Calculated properties

Crystal, Space group, Theory, Valence spin splitting [meV], Conduction spin splitting [meV], Conduction spin splitting coefficient α [eV Å]
Sr3CaTi4O12, No. 5, r2SCAN + SOC, 1, 0.00, 0.09